Simulation summary

ScHf2ZnN (space group P4/mmm, No. 123) was studied in DFT (r2SCAN), where its interband ε2 (0.5 eV) equals 0.46, its interband ε2 (0.75 eV) equals 1.7, its interband ε2 (1 eV) equals 6.1, its interband ε2 (1.25 eV) equals 15, its interband ε2 (1.5 eV) equals 20 and its interband ε2 (2 eV) equals 18.
Within DFT (r2SCAN), HgRu2O6 (space group P-31m, No. 162) is found to have a distance to the next valence band of its spin of 0.20 eV.